First-principles data

DFT-PBEsol gives Pd5Pt7Al4 [Amm2] a Pd–neighbour distance averaged over the 12 closest atoms of 2.743 Å.
DFT-r2SCAN predicts that Fe4PdPtNi10 [P2/m] has a Pd–neighbour distance averaged over the 12 closest atoms of 2.568 Å and a Pt–neighbour distance averaged over the 12 closest atoms of 2.572 Å.